DFT (PBEsol) run on Nb4As3P (C2) finished: energy of mixing ΔE_mix (reference states: NbP and NbAs, both in space group I41md) = 10.57 meV atom⁻¹